ωB97M-V/SMD//B3LYP-D4 with no outer waters gives [Co(C2H4O7P2)(H2O)4]2- (solvent: water) (octahedral, quartet, ligand bound by 2 phosphoryl O, protonated at alcohol O; ligand, in any protonation state: 1-hydroxyethane-1,1-diphosphonate) a lowest Wiberg bond order from Co to the ligand's phosphoryl O of 0.21, a highest Wiberg bond order from Co to the ligand's phosphoryl O of 0.22, a lowest Wiberg bond order from Co to water of 0.13 and a highest Wiberg bond order from Co to water of 0.15.